Calculated properties

Crystal  Case  Theory  Remark  Result
amorphous Ta2O5 with 4.7 OH per nm²  Al atom (in AlCl; bonded to Cl, and to 3 O of the surface) of the adsorbed product of the step O-H* + O-AlMeCl* → (O)2AlCl* + CH4 (earlier: AlMe2Cl monomer binds at O-H and loses Me as CH4), coverage 0.79 per nm²  PBEsol ΔSCF on r2SCAN+rVV10 geometries  not checked against measurements; one small patch, and a learned potential made the glass; the surface is metastable, as it has a lower form; the product may have lower forms  core-level Al 2p3/2 binding-energy shift (relative to Al bonded to 2 C and Cl in gaseous AlMe2Cl) -1.34 eV
clean amorphous Al₂O₃  surface Al atom (bonded to 4 O, and to Cl of the adsorbate; 1.0 Å below the adsorbate-free surface's top heavy atom) beside intact adsorbed BCl3, surface concentration Γ = 0.90 nm⁻²  PBEsol ΔSCF on r2SCAN+rVV10 geometries  its lab check passed, but had no case like this; one small patch, and a learned potential made the glass; at best metastable, as a reacted form is lower; a bond of the surface opens  core-level Al 2p3/2 binding-energy shift (relative to the substrate's own line) 0.87 eV
hydroxylated anatase TiO₂(001) surface (4.7 terminal OH/nm²)  Al atom (bonded to 3 Cl, and to O of the surface) of intact adsorbed AlCl3, surface concentration Γ = 0.78 nm⁻²  PBEsol ΔSCF on r2SCAN+rVV10 geometries  not checked against measurements; the real surface's full reconstruction is left out  core-level Al 2p3/2 binding-energy shift (relative to Al bonded to 3 Cl in gaseous AlCl3) -2.43 eV
adsorbate-free Ge(100) with buckled Ge-Ge dimers in a p(2×2) arrangement  Al atom (in C4H10Al; bonded to 2 C, and to Ge of the surface) of reacted AlEt3 (split into C4H10Al (on Ge) and C2H5 (on Ge)), surface concentration Γ = 0.78 nm⁻²  HSE06 ΔSCF on r2SCAN+rVV10 geometries  not checked against measurements; other products may be lower  core-level Al 2p3/2 binding-energy shift (relative to Al bonded to 3 C in gaseous AlEt3) -1.09 eV